{"compound": "ordered MoTe1.5S0.5", "space_group": "Cm, No. 8", "method": "vdW-DF-cx", "remark": "doubtful: it includes the strain energy of another functional's geometry", "energy of mixing from MoS2 and MoTe2 in the R3m structure [meV/atom]": 20.61}